DFT results

Rb₄AgBr₃ (Cmmm); r²SCAN+rVV10; ΔE(VB1–VB2): 2.42 eV
NaBaSc(BO₃)₂ (R3̄); DFT (r2SCAN); mean Bader basin volume V_Bader of Na: 9.3 Å³; mean Bader basin volume V_Bader of Ba: 23.3 Å³; mean Bader basin volume V_Bader of Sc: 8.3 Å³; mean Bader basin volume V_Bader of B: 1.6 Å³; mean Bader basin volume V_Bader of O: 15.6 Å³
RbGa(NH₂)₄ (P4/n); r²SCAN+rVV10; mean atomic volume: 9.3 Å³ per atom
C₃H₁₄Cl₅N (Cc); hybrid DFT (HSE06); calculated direct band gap: 7.25 eV; calculated band gap including spin-orbit coupling: 7.23 eV
Mo₂Pd₉Zn (P4/mmm); DFT (r2SCAN); ΔE_f: -0.12 eV atom⁻¹
MgZnGa (Amm2); DFT (r2SCAN); intensity reflection coefficient at 450 nm: 73 %; intensity reflection coefficient at 550 nm: 67 %; intensity reflection coefficient at 633 nm: 65 %; intensity reflection coefficient at 650 nm: 68 %
YAgSeS (P2₁); r²SCAN shifted to the HSE06 gap; zero-frequency electronic refractive index: 2.65; ε_inf: 7.05; RI at 589 nm: 2.91; static electronic birefringence: 0.088; refractive-index anisotropy at 589 nm: 0.080; direct absorption edge (α = 1 μm⁻¹): 2.52 eV
ZrTaGa₂ (Pnma); DFT (r2SCAN); interband part of Im ε(ω) at a photon energy of 0.5 eV: 49; interband part of Im ε(ω) at a photon energy of 0.75 eV: 41; interband part of Im ε(ω) at a photon energy of 1 eV: 31; interband part of Im ε(ω) at a photon energy of 1.25 eV: 26; interband part of Im ε(ω) at a photon energy of 1.5 eV: 25; interband part of Im ε(ω) at a photon energy of 2 eV: 21
La₅NiGa₂ (Pbam); DFT (r2SCAN); energy width ΔE of the hyperbolic window: 0.00 eV; average interband dielectric loss factor ε″ over the 800–2500 nm band: 46
ScZr₂Ni₉ (P4/mmm); DFT (r2SCAN); mean Bader basin volume V_Bader of Sc: 9.3 Å³; mean Bader basin volume V_Bader of Zr: 12.0 Å³; mean Bader basin volume V_Bader of Ni: 13.2 Å³
YMg₇ (Fm3̄m); DFT (r2SCAN); number of electrons in occupied 4d states per Y atom: 3.1; occupied Y 4d band center relative to the Fermi level: -1.02 eV
Ba3AlSn2O9 (P-3m1); DFT (r2SCAN); intensity reflection coefficient at 450 nm: 10 %; intensity reflection coefficient at 550 nm: 8 %; intensity reflection coefficient at 633 nm: 6 %; intensity reflection coefficient at 650 nm: 5 %